Simulation summary

| Formula | Space group | Theory | Remark | Result |
|---|---|---|---|---|
| Ni$_{5}$Mn$_{5}$Li$_{3}$Ge$_{5}$ | I$\bar{4}$m2, No. 119 | r2SCAN | - | maximum atomic magnetic moment μ$_{max}$ 3.64 μ_B; volume magnetization μ$_{0M}$ 0.92 T; Fermi-level spin polarization magnitude 30 %; FM stabilisation energy against the most favourable competing order 70 meV per magnetic atom |
| PtNiSe$_{2}$Br$_{2}$ | P$\bar{3}$m1, No. 164 | r2SCAN+rVV10 | the magnetic order is undecided | maximum atomic magnetic moment μ$_{max}$ 1.53 μ_B; volume magnetization μ$_{0M}$ 0.17 T; FM stabilisation energy against the most favourable competing order 0.0 meV per magnetic atom |